Task: estimate the r²SCAN+D3(BJ) result for the point defect Zr_Hf (next to 6 S) in HfSSe (space group P-3m1, No. 164) (site fraction 1/8).
Answer: calculated widest DOS gap near the Fermi level E_F 0.621 eV and calculated E_gap (HOMO-LUMO) 0.621 eV